formula  space group  method  result
Zr$_6$AlSn intermetallic  P4/mmm  r²SCAN  mean Bader charge on zirconium atoms 0.49 e; mean Bader charge on aluminum atoms -1.27 e; mean Bader charge on tin atoms -1.65 e
francium thallium yttrium fluoride (Fr$_2$TlYF$_6$)  Fm-3m  r²SCAN  mean Bader charge on francium atoms 0.93 e; mean Bader charge on thallium atoms 0.87 e; mean Bader charge on yttrium atoms 2.35 e; mean Bader charge on fluorine atoms -0.85 e
lithium yttrium scandium selenide (Li$_3$Y$_2$ScSe$_6$)  C2/m  r²SCAN  mean Bader charge on lithium atoms 0.91 e; mean Bader charge on yttrium atoms 1.96 e; mean Bader charge on scandium atoms 1.82 e; mean Bader charge on selenium atoms -1.41 e
calcium copper oxide (CaCu$_2$O$_3$)  Cmmm  r2SCAN+U  mean Bader charge on calcium atoms 1.59 e; mean Bader charge on copper atoms 1.08 e; mean Bader charge on oxygen atoms -1.25 e